compound & symmetry & system & functional & remark & result & measured \\
\hline
Hg$_5$SeTe$_4$ & I4/mmm & keeping the Pb$_5$SeTe$_4$ lattice & DFT-r2SCAN & - & average nearest-neighbor distance 2.870 angstrom; ⟨d⟩ from the Hg site to its 6 NNs 3.245 angstrom & - \\
CaS & Fm-3m & on the lattice of CaSe & DFT-PBEsol & - & average nearest-neighbor distance 2.938 angstrom; ⟨d⟩ from the S site to its 6 NNs 2.938 angstrom & - \\
Cd$_5$S$_2$SeTe$_2$ & R3m & ε$_{biax}$ = +2% in the (0001) plane, all other strains zero & DFT-PBEsol & - & average nearest-neighbor distance 2.649 angstrom; minimum first-shell coordination distance d$_{min}$ of Cd 2.549 angstrom; longest Cd–neighbour distance in the first coordination sphere 2.838 angstrom & - \\
Ti$_6$CN$_5$ & P2/m & +2.25% [010]/[100] shear strain & DFT-PBEsol & - & average nearest-neighbor distance 2.092 angstrom; minimum first-shell coordination distance d$_{min}$ of Ti 2.084 angstrom; longest Ti–neighbour distance in the first coordination sphere 2.141 angstrom & - \\
rhombohedral silver bismuth selenide & - & ε$_{biax}$ = +2.4% in the (11$\bar{2}$0) plane, all other strains zero & DFT-PBE & - & average nearest-neighbor distance 2.948 angstrom; minimum first-shell coordination distance d$_{min}$ of Bi 3.013 angstrom; longest Bi–neighbour distance in the first coordination sphere 3.022 angstrom & - \\
HfLu & P$\bar{6}$m2 & keeping the HfZr lattice & DFT-PBE & - & average nearest-neighbor distance 3.162 angstrom; ⟨d⟩ from the Lu site to its 12 NNs 3.189 angstrom & - \\
AgAl$_3$ & P4/mmm & keeping the CuAl$_3$ lattice & DFT-PBEsol & - & average nearest-neighbor distance 2.731 angstrom; ⟨d⟩ from the Ag site to its 12 NNs 2.742 angstrom & - \\
Na3As-type lithium phosphide & - & - & DFT-PBEsol & doubtful & average nearest-neighbor distance 2.458 angstrom; unit-cell edge length c 7.505 angstrom; average distance from the Li site to its first coordination shell 2.820 angstrom & a = 4.273, c = 7.595 Å (Na3As type) \\